Computed values

| formula | symmetry | case | method | remark | result | experimental value |
|---|---|---|---|---|---|---|
| Cu2SnSiBr12 | P-1, No. 2 | - | LDA+U | - | computed band gap Eg 0.00 eV | - |
| Mg2Cd8S6TeSe3 | Pm | - | r²SCAN | - | V/N 26.9 Å³ per atom | - |
| MgHg2ZnSe4 | Aem2, No. 39 | - | HSE06 | - | computed band gap Eg 1.30 eV | - |
| SnReS4 | C2/m, No. 12 | at 2 GPa | HSE06 | - | computed band gap Eg 0.00 eV | - |
| TiRu2Ga | Fm-3m, No. 225 | on the lattice of TiCo2Ga | PBEsol | - | C44 177.1 GPa; polycrystalline Poisson's ratio ν (Hill average) 0.345; longitudinal acoustic velocity (polycrystalline average) 7.471 km/s; polycrystalline transverse sound velocity 3.630 km/s; elastic Debye temperature θD 532.4 K | - |
| LaCe2SnO | P4/mmm, No. 123 | - | SevenNet-0 (machine-learned potential) | - | lowest q = 0 optical phonon frequency ν_opt (minus sign if imaginary) 28.83 1/cm | - |
| FrCrF6 | R-3m, No. 166 | spins ferromagnetic | PBEsol | - | computed band gap Eg 0.00 eV | - |
| ScBiO4 | Cmmm, No. 65 | at 6 GPa | r²SCAN | - | direction-averaged hole mass mh (harmonic mean) 1.592 m_e | - |
| YHf2NbO8 | I-4m2 | - | BLYP | - | electron effective mass m* 1.08 m_e | - |
| NaNdSe2 | R-3m, No. 166 | - | r²SCAN | doubtful: the cells may be in different spin or electronic states, so their differences needn't come from the stated change | enthalpy of formation -2.00 eV per atom | - |
| TlAlPo2 | I4/mcm, No. 140 | - | HSEsol | - | computed min. direct gap 0.621 eV; median of the energy distribution of optical transitions 3.368 eV | - |
| Kr | P63/mmc | - | r2SCAN+D3(BJ) | - | computed min. direct gap 8.046 eV | Kr (solid, Fm-3m): band gap = 11.7 eV |